compound & case & functional & remark & height above the adsorbate-free surface's top heavy atom [Å] \\
\hline
bare Cu(111) & O atom (in C11H10Co2O5; bonded to C; O-C 1.16 Å; one of 4 alike) of the adsorbed product of the step CCTBA → CO* + C11H10Co2O5* (CCTBA dissociates at its Co-C bond), coverage 1.14 per nm² & r2SCAN+rVV10 & the product may have lower forms & 2.8 \\
Ru(0001)-(2×2) with 0.25 ML of O in hcp sites & C atom (bonded to 3 H and C) of intact adsorbed Pt(MeCp)Me3, surface concentration Γ = 0.99 nm⁻² & r2SCAN+rVV10 & partly dissociated, with a bond stretched by over 18% & 2.4 \\
bare Ta(110) & Xe atom (no bond to the surface) of reacted XeF2 (split into Xe (with no bond to the surface) and 2 × F (on Ta)), coverage 0.81 per nm² & r2SCAN+rVV10 & other products may be lower & 3.6 \\